DFT results

Task: estimate the BSE on r2SCAN result for Ga3N2O2F11 [C2/c] (element: N).
Answer: depth of the N K edge's first peak under the conduction band by the Bethe-Salpeter equation 7.5 eV and linear dichroism of the N K edge 24.81 Mb

Task: estimate the DFT (r2SCAN) result for Rh3B2 [R-3c].
Answer: bulk modulus 237 GPa

Q: What does a learned potential, harmonic, on a structure that the potential relaxed and DFT didn't give for Fe3Na6P4O16 [P2_1/c]?
A: The lowest optical phonon at Γ (negative if imaginary) by a learned potential is 46 cm⁻¹, the highest phonon at Γ without the LO shift by a learned potential is 1159 cm⁻¹, the lowest phonon among the waves that double the cell (negative if imaginary) by a learned potential is 22 cm⁻¹, the most imaginary phonon (negative, or 0 if there is none) by a learned potential is 0 cm⁻¹, the top of the phonon spectrum by a learned potential is 1177 cm⁻¹ and the mean phonon frequency by a learned potential is 429 cm⁻¹.

Q: What does r2SCAN+DMFT at 600 K with a fixed double counting give for Ga8Fe17V7 [I4mm] (double counting: fixed, bands: r2scan, kelvin: 600) (remark: sensitive to the assumed scattering)?
A: The paramagnet's power factor at 600 K by DMFT is 0.5 μW/(cm K²).